First-principles data

amorphous Al2O3 with 7.2 OH per 100 Å² of surface, reaction O-H* + MoCl5 → O-MoCl4* + HCl at a full inhibitor layer of bis(dimethylamino)dimethylsilane (bound by SiMe2(NMe2)2 + H* → SiC4H12N* + C2H7N; 1.8 per nm²), less one molecule per cell,, 1.11 nm² cell; HSE06-D3(BJ)//r2SCAN+rVV10 (remark: not checked against measurements; one patch of a glass that a learned potential made; the slab has a lower form); ΔE‡ relative to the separated reactants -1.35 eV; transition-state energy relative to the adsorbed state 0.44 eV; shift of the transition-state energy by the inhibitor, inhibited less uninhibited surface, each at its best site 0.09 eV; energy change of reaction from isolated reactants to adsorbed products -2.36 eV; energy of the separated products relative to the separated reactants -1.90 eV
clean Mo(110) surface, reaction Mo(C6H6)2 → C12H11Mo* + H* (by C-H scission) at a full inhibitor layer of aniline (bound by aniline → C6H6N* + ½ H2; 2.6 per nm²), less one molecule per cell,, 1.54 nm² cell; rev-vdW-DF2//r2SCAN+rVV10 (remark: not checked against measurements; a structure isn't fully relaxed); ΔE‡ relative to the separated reactants -0.88 eV; shift of the transition-state energy by the inhibitor, inhibited less uninhibited surface, each at its best site 2.05 eV; energy change of reaction from isolated reactants to adsorbed products -1.88 eV
methylated a-SiO2 representing SiOCH, with surface densities of 2.8 nm⁻² for Si-CH3 and 1.4 nm⁻² for OH, reaction O-H* + Al(iBu)3 → O-Al(iBu)2* + isobutane (Al(iBu)3 = triisobutylaluminium), 1.45 nm² cell; r2SCAN+rVV10 (remark: this method missed its lab check on barriers; one patch of a glass that a learned potential made; the slab may have a lower form); ΔE‡ relative to the separated reactants -1.00 eV
amorphous Si3N4 with 4.3 NH2 and 4.3 NH per nm², reaction N-H* + Ru(EtCp)2 → N-Ru(EtCp)* + EtCpH (Ru(EtCp)2 = bis(ethylcyclopentadienyl)ruthenium) at a full inhibitor layer of pivalic acid (bound by tBuCOOH + NH2* → C5H9O2* + NH3; 3.4 per nm²), less one molecule per cell,, 1.16 nm² cell; ωB97M-V//r2SCAN+rVV10 (remark: not checked against measurements; a higher saddle may lie on the way; its edge-sharing tetrahedra may be unusually reactive; one patch of a glass that a learned potential made; the slab has a lower form); ΔE‡ relative to the separated reactants 3.41 eV; transition-state energy relative to the adsorbed state 4.43 eV; shift of the transition-state energy by the inhibitor, inhibited less uninhibited surface, each at its best site 1.42 eV